Simulation summary

At the r²SCAN+rVV10 level, vacancy-compensated C-doped ZrO2 in the antipolar Pbca phase (anion sites 1.56% C, O sites 1.56% vacant) (no applied stress or strain, modeled with a Zr32CO62 cell) (remark: not checked against measurements) shows a calculated VBM–CBM gap (counting any defect levels) of 2.54 eV.

At the DD-RSH-CAM level, a bismuth atom occupying an aluminum lattice site in ScAl7N8 (scandium aluminum nitride) (Cm) (chemically ordered alloy, 2a site, 4 N neighbors, mean bond length 1.91 Å) shows a d_min(Bi–N), q = -1 of 2.31 Å, a bismuth displacement from the lattice site in the -1 charge state of 0.22 Å, a d_min(Bi–N), q = -2 of 2.32 Å, a bismuth displacement from the lattice site in the -2 charge state of 0.38 Å, a d_min(Bi–N), q = -4 of 2.31 Å and a bismuth displacement from the lattice site in the -4 charge state of 0.39 Å.

At the r²SCAN level, Al substituting for Ta at the (11-22) twin boundary in WC-type TaN (substituting on the most open Ta site, one solute atom per 0.84 nm²) (remark: not checked against measurements; the solute relaxes over 1 Å off that site) shows a ΔE_seg from a substitutional site in bulk TaN (negative = attractive) of -1.52 eV.

At the r²SCAN+rVV10 level, octafluorocyclobutane adsorbed on fluorinated anatase TiO2(101), with 5.2 terminal F and 5.2 bridging F per nm² (coverage 0.86 per nm², intact) shows a slab deformation energy of 0.02 eV, an adsorbate strain energy (distortion/interaction analysis) of 0.00 eV, an adsorbate-surface interaction energy relative to the deformed fragments of -0.41 eV and a change in nonlocal dispersion energy on adsorption of -0.30 eV.

According to rev-vdW-DF2, the reaction Cu(Cp)* → Cu* + (Cp)* on Cu(111) (remark: this method puts whole depositions too far uphill) has a surface reaction energy ΔE, each adsorbate in its own cell of 0.18 eV.

At the DD-r²SCAN level, a B_i center in BN (boron nitride) (F-43m) (M_tot = 0 μ_B at q = +3, M_tot = 1 μ_B at q = +2) (remark: one charge is never the lowest (negative U); such values missed their lab check) shows a vertical photoionisation energy for electron release from charge state +2 of 5.52 eV and a vertical optical emission energy, defect to valence band, charge +2 before capture of 1.16 eV.

According to r²SCAN+rVV10, a gain peak (mostly the symmetric C-H stretch of CH3 bonded to N; the lower in wavenumber of 2 such) in the infrared difference spectrum (after less before, reacting groups only, field normal to the surface, 20 cm-1 line width) of the step Hf(NMe2)4 → Hf(NMe2)3* + NMe2* on bare GaN(10-10) (lateral cell size 1.0 nm²) (remark: not checked against measurements; the product may have lower forms) has a ΔI_IR gained per cell (equal-height single line) of 72 km/mol.

According to rev-vdW-DF2//r²SCAN+rVV10, the reaction O-AlEt2* + N2H4 → O-AlEt(NHNH2)* + C2H6 (co-reactant's ligand exchange; following O-H* + AlEt3 → O-AlEt2* + C2H6; the grafted Al is bonded to one O and one OH of the surface) on (101)-oriented alpha-cristobalite SiO2 with a silanol number of 4.9 OH/nm2 (all single silanols) (periodic cell with a 1.63 nm² cross section) (remark: r2SCAN+rVV10 missed its lab check on barriers) has an energy barrier relative to the adsorbed reactants of 0.72 eV, a transition-state energy relative to the separated reactants of -0.40 eV and an activation barrier for the reverse reaction, starting from the adsorbed products of 0.48 eV.

At the PBEsol on HSE06 geometries level, W on Ti's site in tetragonal SrTiO3 (I4/mcm) (charge +1, spin 1/2, about C1 symmetry, nucleus: W with 6 O at 1.88 to 1.97 Å, part of the defect and with the most spin) (remark: some of the distortion may be the host's own) shows a Voronoi atomic spin population ρ of 0.200 electrons.

At the r²SCAN level, nitrogen solute at the Σ11[1-10](113) symmetrical tilt grain boundary in face-centered cubic gold (lowest-energy site, one solute atom per 0.71 nm²) shows a d_min(N-Au) at the N solute of 2.11 Å, a Bader charge of solute N of -0.81 e and a volume of the Voronoi polyhedron around the N solute of 12.7 Å^3.

According to G0W0@ωB97X-D3(BJ)//ωB97X-D3(BJ), gaseous Ru(acac)2 (name: bis(acetylacetonato)ruthenium) (remark: not checked against measurements) has an E_B of occupied level 1 (numbered from the HOMO, degenerate levels grouped) of 6.9 eV, an E_B of occupied level 2 (numbered from the HOMO, degenerate levels grouped) of 7.3 eV, an E_B of occupied level 3 (numbered from the HOMO, degenerate levels grouped) of 7.8 eV, an E_B of occupied level 4 (numbered from the HOMO, degenerate levels grouped) of 7.9 eV, an E_B of occupied level 5 (numbered from the HOMO, degenerate levels grouped) of 8.2 eV and an E_B of occupied level 6 (numbered from the HOMO, degenerate levels grouped) of 8.7 eV.

At the r²SCAN+rVV10 level, polar orthorhombic (Pca21) HfO2 with Ti on 12.5% of the cation sites (clamped to the polar phase's (111) plane at -2% biaxial strain, in its own lowest orientation, one quasi-random Hf28Ti4O64 cell) shows a V/N_cation of 31.73 Å^3 and an in-plane film stress, averaged over the two in-plane directions (tensile > 0) of -8.8 GPa.

According to HSE, an O atom (bonded to 1 Si at 1.68 Å and 2 Al at 1.89 to 1.91 Å; 2.6 Å from the defect's centre; 0.2 Å into the amorphous SiO2 from the interface) at an O vacancy with added H (charge +1; 1.1 Å into the amorphous Al2O3 from the interface) in a stack of amorphous Al2O3 film on amorphous SiO2 (remark: one small model of the interface) has an IAO-derived net atomic charge q(O) in the ground state of -0.88 e.

According to CCSD(T)//ωB97X-D3(BJ), the gas-phase abstraction SiH3N(CH3)2 + NH2 → SiH3N(CH2)(CH3) + NH3 has a molar reaction enthalpy Δ_rH at T = 298 K of -63.1 kJ mol⁻¹.

At the r²SCAN+rVV10 level, a Co_i center in stibnite antimony trisulfide (remark: this charge state isn't settled) shows a cobalt Bader net charge at a total defect charge of +3 of 0.70 e.

At the HSE06 on r²SCAN+rVV10 geometries level, polar orthorhombic (Pca21) HfO2 with La on 6.25% of the cation sites and compensating vacancies on 1.56% of the O sites ((111) film at -1% biaxial strain, one quasi-random Hf30La2O63 cell, uniform polarization reversal with the polar and spacer layers swapping roles) shows a calculated VBM–CBM gap (at the transition state) of 5.65 eV.

At the harmonic transition-state theory on optB88-vdW//rev-vdW-DF2 level, the reaction NiCl2* → NiCl* + Cl* on Ni/Si-terminated NiSi(111) precovered with 5.2 CH3 per nm² (1.16 nm² cell) (remark: the same calculation in rev-vdW-DF2 missed its lab check on clean surfaces' barriers; the barrier may be too high, as the path starts above the reactants' lowest state; the layer rearranges into a higher form than its reference, and a lower one may exist) shows a log10(k_rev/s⁻¹) at 300 °C, per site at unit coverages of 5.6 and a log₁₀ of the reaction probability per gas-surface collision at 300 °C, without blocking by the layer of 0.0.

At the ωB97X-D3(BJ) level, the product complex of the gas-phase ligand exchange SiHI2CH3 + Al(CH3)3 → SiI2(CH3)2 + AlH(CH3)2 (singlet) shows an Al-H internuclear distance for the bond formed in going from reactants to products of 1.61 Å and a Mayer bond index of the Al-H bond that the reaction creates of 0.89.

According to r²SCAN, Br trapped at a vacancy of Si in VSi2 (P6222) (Br next to 5 V and 9 Si) (remark: not checked against measurements; the lowest interstitial has a host atom off its site, which may take a high barrier to reach; in the undisturbed crystal it would dissolve less, bind to vacancies much more strongly and perhaps move faster) has an interstitial Br–vacancy binding energy without zero-point correction (positive = attractive) of 6.72 eV and a binding energy E_b between the vacancy and the Br interstitial (zero-point vibrations included, positive if binding is favourable) of 6.72 eV.

At the PBEsol ΔSCF on r²SCAN+rVV10 geometries level, an O atom (bonded to H and C) of intact adsorbed acetic acid on clean diamond C(100)(2×1), symmetric-dimer reconstruction (coverage = 0.99/nm2) (remark: a lower magnetic state wasn't used; at best metastable, as a reacted form is lower) shows an O 1s core-level binding energy (CLBE, from the surface's pre-adsorption vacuum level, aligned to one measured peak) of 537.70 eV.

At the HSE level, N on O's site near the interface of Al2O3 on GaN(0001) (1.1 Å into the amorphous Al2O3 from interface 1, the Ga face, (0001), of GaN against Al2O3, at a site bonded to 2 Al + 1 Ga) (remark: one site in one model; one charge is only metastable; the glass itself may hold the carrier; includes a wider rearrangement of the stack; not converged with the cell's size; this method missed its lab check; includes rebonding) shows a vertical charge transition level above the GaN VBM (charge +5 → +4) of 2.02 eV, an E(q = +4, geometry of q = +5) − E(q = +4, relaxed geometry) of 2.68 eV and a mass-weighted atomic displacement on charge capture or emission, ΔQ (+5/+4) of 9.3 amu^½ Å.

At the harmonic transition-state theory on r²SCAN+rVV10//rev-vdW-DF2 level, *AlH(CH3)2Cl + *Cu → *Al(CH3)2Cl + *CuH on CuAl2(101) (θ phase, Al/Cu-terminated) (remark: the same calculation in rev-vdW-DF2 missed its lab check on barriers; the saddle has no imaginary mode on a rigid slab) shows a log10(k_rev/s⁻¹) at 300 °C, per site at unit coverages of 8.1.

According to r²SCAN+rVV10, a single Ni adatom on clean TaC(100) has a minimum adatom–C distance in the ground-state adsorption geometry of 1.78 Å, an elevation above the unadsorbed surface's outermost atom at the energetically lowest site of 1.61 Å, a net Bader charge at the lowest-energy adsorption site of -0.17 e and a magnitude of the Hirshfeld atomic spin population N↑ − N↓ of the adatom at the minimum-energy site of 0.00 μ_B.

According to HSE, the (N_O + N_O) complex in HfSiO4 (hafnium silicate) (I4_1/amd) (charge +1, spin 1/2, about C1 symmetry, nucleus: N with 1 N at 1.37 Å, 1 Si at 1.78 Å and 1 Hf at 2.14 Å, part of the defect and with the most spin) (remark: a lower, rearranged state exists) has a ¹⁴N Fermi contact hyperfine constant of 28.3 MHz, a nitrogen-14 anisotropic hyperfine parameter (A∥ − a)/2 of 31.2 MHz, a ¹⁴N nuclear quadrupole coupling constant of -4.24 MHz, a η of 0.40, a Voronoi atomic spin population ρ of 0.607 electrons and a s-orbital spin population in the atom's PAW sphere of 0.017 electrons.

At the HISS level, an O vacancy with added 2 F near the interface of La-doped HfO2/SiO2 on Si(001) (0.2 Å into the amorphous HfO2 from interface 2, the first interface of SiO2 with HfO2) (remark: one site in one model; includes a wider rearrangement of the stack; a lower structure may be missing; not checked against measurements) shows a dissociation energy into 2 free F atoms, Fermi level at the VBM of Si of 8.30 eV, a binding energy of 2 F atoms with respect to free atoms, positive for bound, Fermi level at the middle of the Si band gap of 9.70 eV and a binding energy vs. 2 free F atoms (bound if > 0), Fermi energy at the conduction-band minimum of Si of 11.11 eV.

According to r²SCAN+rVV10, Li-doped antipolar orthorhombic Pbca HfO2 with 6.25% Li on the cation sites and 4.69% charge-compensating O vacancies on the O sites (fully relaxed Hf30Li2O61 supercell, one special quasi-random structure) (remark: not checked against measurements) has a shortest edge length of the pseudo-cubic unit cell of 4.978 Å, a middle pseudocubic lattice parameter of 5.086 Å and a longest pseudocubic lattice parameter of 5.203 Å.

According to transition-state theory on HSE06-D3(BJ)//r²SCAN+rVV10 with a CCSD(T) cluster correction, the reaction O-H* + O-Sn(NMe2)3* → (O)2Sn(NMe2)2* + HNMe2 (later ligand exchange; following O-H* + Sn(NMe2)4 → O-Sn(NMe2)3* + HNMe2; the grafted Sn is bonded to one O of the surface) on Si(100)-2×1 surface with one OH and one H per dimer and all OH groups aligned on one side of the row (periodic cell with a 1.18 nm² cross section) (remark: r2SCAN+rVV10 missed its lab check on barriers; may be largely strain) has a lg(k/s⁻¹) for passage through the transition state at 100 °C of 7.5, a lg(k/s⁻¹) for passage through the transition state at 200 °C of 8.6, a lg(k/s⁻¹) for passage through the transition state at 300 °C of 9.2 and a lg(k/s⁻¹) for passage through the transition state at 400 °C of 9.7.

According to binary-encounter-Bethe (BEB) theory on G0W0 levels//ωB97X-D3(BJ), gaseous PbF2 (name: lead difluoride) (remark: this method missed its lab check; too low, as an outer core shell is left out) has a peak electron-impact total ionization cross section (TICS) of 6.19 Å².

At the r²SCAN with semicore states level, an O atom (bonded to 2 In and 2 Ga at 1.89 to 2.40 Å) in amorphous oxide with a metal composition of In:Ga:Zn = 2:3:1 (pristine, quenched model 6) (remark: such values missed their lab check; a learned potential made the glass) shows a C_Q(¹⁷O) of 4.20 MHz.

According to TASK on r²SCAN+rVV10 geometries, a wurtzite Al0.67Sc0.33N(0001) thin-film capacitor with its top and bottom Mo(110) electrodes shorted together (8 cation planes thick, ordered alloy with zigzag chains of the rarer cation, bcc Mo strained to fit the film, abrupt single-domain model, with 1/3 N removed and 1/3 O added for each outermost cation at its top interface) (remark: not checked against measurements; such voltages were far off in lab checks, mostly with the wrong sign) has a V_built-in (top-electrode minus bottom-electrode electron barrier, zero electric displacement) of -0.29 V.

According to LAK on r²SCAN geometries, a Ga atom (neighbours O at 1.81, 1.82 and 1.88 Å; H at 1.60 Å; nearest metal Ga at 3.14 Å; 1.6 Å from the defect) at interstitial H (charge -1; as H on metal; nearest metals Ga at 1.6 Å, Zn at 1.7 Å, Zn at 2.7 Å, Ga at 2.7 Å and Ga at 3.2 Å) in amorphous Ga-Zn oxide (Ga:Zn = 1:1) (remark: such values missed their lab check; a learned potential made the glass; usually not the lowest form at this charge; includes a lasting rearrangement of the glass; the sign means little, as η is near 1) has a ⁷¹Ga quadrupolar coupling constant C_Q of 13.3 MHz and a quadrupole asymmetry parameter η of 0.93.

At the rev-vdW-DF2//r²SCAN+rVV10 level, the reaction O-H* + ZrCp(NMe2)3 → O-Zr(C5H5)(NMe2)2* + HNMe2 (first ligand exchange) on Cl-treated α-Al2O3(0001) with 5.1 terminal Cl and 5.1 μ-OH per nm² (1.37 nm² slab cell) (remark: r2SCAN+rVV10 missed its lab check on barriers; a higher saddle may lie on the way; a lower path may exist; the saddle covers only a later part of the step) shows an activation barrier from an intermediate of 4.41 eV and a transition-state energy relative to the separated reactants of 1.85 eV.